Simulation summary

Within optB88-vdW//r2SCAN+rVV10, an inhibitor layer of N,N-dimethylaniline (bound by PhNMe2 → C8H10N* + ½ H2) on bare Cu(111) surface (1.48 nm² cell) (remark: r2SCAN+rVV10 missed its lab check on layers' densities and losses; the full layer is unfavourable at 200 °C and 100 Pa; this layer may not form) is found to have a stepwise reaction energy per added molecule for a coverage increase from 1.3 to 2 molecules/nm² of -0.21 eV and a stepwise reaction energy per added molecule for a coverage increase from 2 to 2.7 molecules/nm² of 0.07 eV.

Within HSE06-D3(BJ)//r2SCAN+rVV10, an inhibitor layer of 2,2,6,6-tetramethyl-3,5-heptanedione (enol) (bound by Hthd + OH* → C11H19O2* + H2O) on amorphous SiO2 with 4.1 OH per nm² (1.45 nm² cell) (remark: r2SCAN+rVV10 missed its lab check on layers' densities and losses; one patch of a glass that a learned potential made; the slab has a lower form) is found to have a stepwise reaction energy per added molecule for a coverage increase from 0 to 0.7 molecules/nm² of -0.36 eV.

An ordered monolayer of the alkene C6H12 (Si-H* + R-CH=CH2 → Si-CH2CH2R*, R = butyl) on H-passivated Si(111) surface with one H per top-layer Si was studied in r2SCAN+rVV10 on rev-vdW-DF2 geometries (remark: not checked against measurements; a small difference, which magnifies errors), where its differential reaction energy per molecule from 3.13 to 3.91 molecules/nm² (negative = favorable) equals -1.9 eV and its differential reaction energy per molecule from 3.91 to 5.21 molecules/nm² (negative = favorable) equals -0.6 eV.

An ordered monolayer of the phosphonic acid C10H6F17O3P (R-PO(OH)2 → RPO3H* + ½ H2, R = 1H,1H,2H,2H-perfluorodecyl) on pristine Ag(111) was studied in r2SCAN+rVV10 on rev-vdW-DF2 geometries (remark: not checked against measurements; a small difference, which magnifies errors), where its differential reaction energy per molecule from 2.32 to 2.78 molecules/nm² (negative = favorable) equals -2.5 eV and its differential reaction energy per molecule from 2.78 to 3.47 molecules/nm² (negative = favorable) equals -2.4 eV.

An ordered monolayer of the carboxylic acid C9H18O2 (R-COOH → RCOO* + H*, R = octyl, H* on a surface anion) on (001) face of bare monoclinic WO3 was studied in BEEF-vdW on rev-vdW-DF2 geometries (remark: not checked against measurements; a small difference, which magnifies errors; at one density or more, protons moved, so the layer isn't quite the equation's product), where its differential reaction energy per molecule from 1.84 to 3.69 molecules/nm² (negative = favorable) equals -1.4 eV.

An inhibitor layer of methanethiol (bound by MeSH + OH* → CH3S* + H2O) on amorphous Al2O3 with 7.2 OH per nm² (1.11 nm² cell) was studied in optB88-vdW//r2SCAN+rVV10 (remark: r2SCAN+rVV10 missed its lab check on layers' densities and losses; one patch of a glass that a learned potential made; the slab has a lower form), where its stepwise reaction energy per added molecule for a coverage increase from 0 to 0.9 molecules/nm² equals 0.20 eV, its stepwise reaction energy per added molecule for a coverage increase from 0.9 to 1.8 molecules/nm² equals 0.21 eV, its stepwise reaction energy per added molecule for a coverage increase from 1.8 to 2.7 molecules/nm² equals 0.07 eV and its stepwise reaction energy per added molecule for a coverage increase from 2.7 to 3.6 molecules/nm² equals 0.30 eV.

An ordered monolayer of the thiol C6H6S (R-SH → RS* + H*, R = phenyl, H* on a surface anion) on bare (101)-oriented anatase TiO2 substrate was studied in r2SCAN+rVV10 on rev-vdW-DF2 geometries (remark: not checked against measurements; a small difference, which magnifies errors), where its differential reaction energy per molecule from 3.45 to 5.17 molecules/nm² (negative = favorable) equals -0.1 eV.

Within RPBE//r2SCAN+rVV10, an inhibitor layer of phenylphosphonic acid (bound by PhPO3H2 → PC6H6O3* + ½ H2) on bare Ru(0001) surface (1.57 nm² cell) (remark: r2SCAN+rVV10 missed its lab check on layers' densities and losses) is found to have a stepwise reaction energy per added molecule for a coverage increase from 0 to 0.6 molecules/nm² of -1.42 eV, a stepwise reaction energy per added molecule for a coverage increase from 0.6 to 1.3 molecules/nm² of -1.10 eV, a stepwise reaction energy per added molecule for a coverage increase from 1.3 to 1.9 molecules/nm² of -0.81 eV and a stepwise reaction energy per added molecule for a coverage increase from 1.9 to 2.5 molecules/nm² of 0.74 eV.

Within rev-vdW-DF2//r2SCAN+rVV10, an inhibitor layer of butanethiol (bound by BuSH → C4H9* + S* + ½ H2) on bare W(110) surface (1.48 nm² cell) (remark: r2SCAN+rVV10 missed its lab check on layers' densities and losses; its electronic state is in doubt; the first product reacted further; this form may be reached only by further steps) is found to have a stepwise reaction energy per added molecule for a coverage increase from 2.7 to 3.4 molecules/nm² of -2.41 eV.

An inhibitor layer of CF3COOH (bound by CF3COOH → C2O2F3* + ½ H2) on clean TiN(100) surface (1.78 nm² cell) was studied in r2SCAN+rVV10 (remark: this method missed its lab check on layers' densities and losses), where its stepwise reaction energy per added molecule for a coverage increase from 0 to 0.6 molecules/nm² equals -2.78 eV, its stepwise reaction energy per added molecule for a coverage increase from 0.6 to 1.1 molecules/nm² equals -2.77 eV, its stepwise reaction energy per added molecule for a coverage increase from 1.1 to 1.7 molecules/nm² equals -2.64 eV, its stepwise reaction energy per added molecule for a coverage increase from 1.7 to 2.2 molecules/nm² equals -2.78 eV, its stepwise reaction energy per added molecule for a coverage increase from 2.2 to 3.4 molecules/nm² equals -2.66 eV and its stepwise reaction energy per added molecule for a coverage increase from 3.4 to 3.9 molecules/nm² equals -2.62 eV.

An inhibitor layer of HCOOH (bound by HCOOH → CHO2* + ½ H2) on bare Mo(110) surface (1.54 nm² cell) was studied in RPBE//r2SCAN+rVV10 (remark: r2SCAN+rVV10 missed its lab check on layers' densities and losses), where its stepwise reaction energy per added molecule for a coverage increase from 5.2 to 6.5 molecules/nm² equals -1.17 eV.

Within optB88-vdW on rev-vdW-DF2 geometries, an ordered monolayer of the amine C12H27N (R-NH2 → RNH2*, R = dodecyl) on pristine Cu2O(111) (remark: not checked against measurements; a non-stoichiometric surface may be more stable; a small difference, which magnifies errors; at one density or more, not every molecule is bonded to the surface; at one density or more, includes a rearrangement of the surface) is found to have a differential reaction energy per molecule from 3.23 to 4.84 molecules/nm² (negative = favorable) of -2.0 eV.

Within optB88-vdW//r2SCAN+rVV10, an inhibitor layer of pinacolborane (bound by HBpin + H* → BC6H12O2* + H2) on amorphous HfO2 with 6.7×10¹⁴ OH/cm² (1.19 nm² cell) (remark: r2SCAN+rVV10 missed its lab check on layers' densities and losses; one patch of a glass that a learned potential made; sensitive to the site) is found to have a stepwise reaction energy per added molecule for a coverage increase from 0 to 0.8 molecules/nm² of -1.89 eV, a stepwise reaction energy per added molecule for a coverage increase from 0.8 to 1.7 molecules/nm² of -1.76 eV and a stepwise reaction energy per added molecule for a coverage increase from 1.7 to 2.5 molecules/nm² of -1.58 eV.

Within rev-vdW-DF2, an ordered monolayer of the thiol C6H6S (R-SH → RS* + ½ H2, R = phenyl) on bare Pt(111) (remark: not checked against measurements; a small difference, which magnifies errors) is found to have a differential reaction energy per molecule from 3.75 to 4.28 molecules/nm² (negative = favorable) of -0.5 eV and a differential reaction energy per molecule from 4.28 to 5.00 molecules/nm² (negative = favorable) of -0.8 eV.

An inhibitor layer of trimethoxy(propyl)silane (bound by Si(nPr)(OMe)3 + H* → SiC5H13O2* + CH4O) on hydroxylated m-ZrO2(-111) slab carrying 4.5 bridging OH per nm² (1.33 nm² cell) was studied in HSE06-D3(BJ)//r2SCAN+rVV10 (remark: r2SCAN+rVV10 missed its lab check on layers' densities and losses; sensitive to the site), where its stepwise reaction energy per added molecule for a coverage increase from 0 to 0.8 molecules/nm² equals -2.06 eV, its stepwise reaction energy per added molecule for a coverage increase from 0.8 to 1.5 molecules/nm² equals -2.14 eV, its stepwise reaction energy per added molecule for a coverage increase from 1.5 to 2.3 molecules/nm² equals -2.07 eV and its stepwise reaction energy per added molecule for a coverage increase from 2.3 to 3 molecules/nm² equals 0.45 eV.

Within r2SCAN+rVV10 on rev-vdW-DF2 geometries, an ordered monolayer of the phosphonic acid C6H7O3P (R-PO(OH)2 → RPO3* + H2, R = phenyl) on pristine Co(0001) (remark: not checked against measurements; a small difference, which magnifies errors) is found to have a differential reaction energy per molecule from 3.17 to 3.81 molecules/nm² (negative = favorable) of -1.5 eV and a differential reaction energy per molecule from 3.81 to 4.76 molecules/nm² (negative = favorable) of -5.0 eV.

An inhibitor layer of isopropanol (bound by iPrOH → C3H7O* + H*, opening a bond of the surface) on amorphous Si3N4 with surface densities of 4.3 NH2 and 4.3 NH per nm² (1.16 nm² cell) was studied in optB88-vdW//r2SCAN+rVV10 (remark: r2SCAN+rVV10 missed its lab check on layers' densities and losses; one more molecule would fit; one patch of a glass that a learned potential made; sensitive to the site; the slab has a lower form; this layer may not form), where its stepwise reaction energy per added molecule for a coverage increase from 0.9 to 1.7 molecules/nm² equals -1.58 eV and its stepwise reaction energy per added molecule for a coverage increase from 1.7 to 2.6 molecules/nm² equals -0.88 eV.

An ordered monolayer of the phosphonic acid C8H19O3P (R-PO(OH)2 → RPO3H* + H*, R = octyl, H* on a surface anion) on bare wurtzite ZnO(10-10) was studied in BEEF-vdW on rev-vdW-DF2 geometries (remark: not checked against measurements; a small difference, which magnifies errors; at one density or more, protons moved, so the layer isn't quite the equation's product), where its differential reaction energy per molecule from 2.39 to 2.98 molecules/nm² (negative = favorable) equals -3.5 eV.

An inhibitor layer of pyridine (bound by pyridine → C5H4N* + H*) on clean (001) surface of C54-TiSi2 (1.57 nm² cell) was studied in optB88-vdW//r2SCAN+rVV10 (remark: r2SCAN+rVV10 missed its lab check on layers' densities and losses; the slab has a lower form), where its stepwise reaction energy per added molecule for a coverage increase from 0 to 0.6 molecules/nm² equals -1.50 eV, its stepwise reaction energy per added molecule for a coverage increase from 0.6 to 1.3 molecules/nm² equals -1.89 eV, its stepwise reaction energy per added molecule for a coverage increase from 1.3 to 1.9 molecules/nm² equals -1.55 eV, its stepwise reaction energy per added molecule for a coverage increase from 1.9 to 2.6 molecules/nm² equals -1.31 eV, its stepwise reaction energy per added molecule for a coverage increase from 2.6 to 3.2 molecules/nm² equals -1.45 eV and its stepwise reaction energy per added molecule for a coverage increase from 3.2 to 3.8 molecules/nm² equals -0.82 eV.